Computed values

With r2SCAN, we obtain for Hf2Zr2C (P4/mmm, No. 123) (superlattice, 1/1 stacking) a mean atomic volume of 19.4 Å³ per atom.

With r2SCAN, we obtain for Ta5Mn (Cmmm, No. 65) a mean atomic volume of 16.8 Å³ per atom.

With PET-OMat-S+D3(BJ) (machine-learned potential), we obtain for Fe4Ti2SiGe (P4/nmm, No. 129) (superlattice, 2/2 stacking) a mean atomic volume of 11.4 Å³ per atom.

With vdW-DF2, we obtain for SrPb2 (P-3m1, No. 164) a mean atomic volume of 39.1 Å³ per atom.

With SOGGA, we obtain for Na2SrSeS (P3m1) (3 + 3 superlattice) a mean atomic volume of 25.5 Å³ per atom.

Calculations on Zr2SiGe (Pmc21, No. 26) (superlattice, 1/1 stacking) with PET-MAD-S 1.6 (machine-learned potential) yield a mean atomic volume of 18.3 Å³ per atom.

With PET-OMat-S (machine-learned potential), we obtain for Ni3Bi (Pm-3m, No. 221) a mean atomic volume of 14.0 Å³ per atom.

Calculations on DyCuOTe (P4/nmm) with SevenNet-l3i5 (machine-learned potential) yield a mean atomic volume of 18.7 Å³ per atom.

Calculations on Sr2Pt4SnGeSi2 (P-4m2, No. 115) (superlattice, 1/1 stacking) with PBEsol yield a mean atomic volume of 19.5 Å³ per atom.

With MACE-MPA-0 (machine-learned potential), we obtain for AuIn (Pnma, No. 62) a mean atomic volume of 22.1 Å³ per atom.

With PBEsol, we obtain for diniobium carbide (P-3m1, No. 164) a mean atomic volume of 13.8 Å³ per atom.

With HSE06, we obtain for CsRbH2Te2 (P21/m, No. 11) (superlattice, 2/2 stacking) a mean atomic volume of 38.7 Å³ per atom.